DFT results

An O atom (bonded to 2 In, 1 Ga and 1 Zn; 3.23 Å from the defect) at interstitial H (charge -1; as a hydroxyl; nearest metals Ga at 2.4 Å, Zn at 2.6 Å, Ga at 2.6 Å, In at 2.7 Å and In at 2.9 Å) in amorphous InGaZnO4 (cooled at 3 K/ps) was studied in HSE06 on r2SCAN geometries (remark: such values missed their lab check; a learned potential made the glass; metals trap two of the electrons, and in HSE06 such forms are almost never as stable as charge +1; includes a lasting rearrangement of the glass), where its ¹⁷O NMR quadrupolar coupling parameter C_Q equals 1.82 MHz. Within r²SCAN, an O atom (bonded to 4 In at 2.02 to 2.39 Å) in In-Ga-Zn oxide (amorphous, 3:1:2 metal atomic ratio) (pristine structure from quench run 3) (remark: such values missed their lab check; a learned potential made the glass) is found to have a ¹⁷O NMR quadrupolar coupling parameter C_Q of 1.94 MHz and an electric-field-gradient (EFG) asymmetry η of 0.54. An O atom (bonded to 3 In and 1 Zn; to 2 In and 2 Zn without the defect; 2.97 Å from the defect) at an O vacancy (charge 0; the missing O was bonded to 1 In, 1 Ga and 2 Zn; nearest metals Ga at 1.7 Å, Zn at 1.7 Å, In at 1.8 Å, Zn at 2.3 Å and In at 3.4 Å) in In-Ga-Zn oxide (amorphous, 1:1:2 metal atomic ratio) was studied in LAK on r2SCAN geometries (remark: such values missed their lab check; a learned potential made the glass), where its ¹⁷O NMR quadrupolar coupling parameter C_Q equals 2.29 MHz. An O atom (bonded to 2 In and 2 Zn at 1.95 to 2.31 Å) in amorphous In-Zn oxide (In:Zn = 1:2) (defect-free, quenched sample 1) was studied in HSE06 on r2SCAN geometries (remark: such values missed their lab check; a learned potential made the glass; the sign means little, as η is near 1), where its ¹⁷O NMR quadrupolar coupling parameter C_Q equals -2.44 MHz. Within LAK on r2SCAN geometries, an O atom (bonded to 3 Ga; 3.91 Å from the defect) at an O vacancy (charge 0; the missing O was bonded to 4 Ga; nearest metals Ga at 1.5 Å, Ga at 1.8 Å, Ga at 2.3 Å, Ga at 2.3 Å and Ga at 3.4 Å) in Ga₂O₃ in the amorphous phase (remark: such values missed their lab check; a learned potential made the glass) is found to have a ¹⁷O NMR quadrupolar coupling parameter C_Q of 5.65 MHz. Within HSE06 on r2SCAN geometries, an O atom (bonded to 2 In and 1 Ga at 1.93 to 2.14 Å) in In-Ga-Zn oxide (amorphous, 2:2:1 metal atomic ratio) (pristine structure from quench run 4) (remark: such values missed their lab check; a learned potential made the glass) is found to have a ¹⁷O NMR quadrupolar coupling parameter C_Q of 5.31 MHz.